DFT results

Crystal, Case, Method, Remark, "Fermi level, counted upwards from the conduction band minimum, at which the ion takes two electrons and parts into a neutral O vacancy and a distant ion (charge +1) [eV]"
fluorine-on-oxygen substitutional defect in amorphous indium-gallium-zinc oxide (In:Ga:Zn molar ratio of 3:2:1), "at an O site originally bonded to Ga at 1.87 Å, Zn at 2.04 Å, Zn at 2.09 Å, In at 2.10 Å", HSE06 (relaxed in HSE06), a learned potential made the glass; not checked against measurements; one site in one model; includes a lasting rearrangement of the glass, 0.64
Cl on O's site in amorphous In-Ga-Zn oxide (In:Ga:Zn = 1:3:2), "at an O site originally bonded to Ga at 1.85 Å, In at 2.09 Å, In at 2.09 Å", r²SCAN, a learned potential made the glass; not checked against measurements; one site in one model, 0.43